DFT results

PET-OMat-S (machine-learned potential) gives Au₂CdSe₃SiTe [Cm] (remark: without LO-TO splitting) a highest phonon wavenumber at q = 0 (without LO–TO splitting) of 372 cm^-1.